Computed values

According to DFT (r2SCAN), indium incorporated on the boron sublattice in tetragonal B₂CS (I4̄2d) (1/32 substitution) has a lattice constant a of 4.203 Å, a lattice constant c of 8.283 Å, a mean distance from the doped site to its 2 nearest neighbours of 2.027 Å and a change in volume per atom of 3.641 %.